Computed values

* Zn6S2TeSe3 (P1): DFT (r2SCAN) hole eff. mass (directional harmonic avg.) 0.358 m0, enthalpy of mixing ΔH_mix from the Cc end members Zn3SSe2 and Zn3STe2 8.883 meV per atom
* Al3Ga2N3As2 (C2): DFT (PBEsol) (remark: doubtful) hole eff. mass (directional harmonic avg.) 2.368 m0